Simulation summary

Within CCSD(T)//ωB97X-D3(BJ), the gas-phase dissociative electron attachment e⁻ + AlFI → AlI⁻ + F (remark: not checked against measurements) is found to have a minimum energy thermochemically required for the reaction at 0 K of 4.23 eV.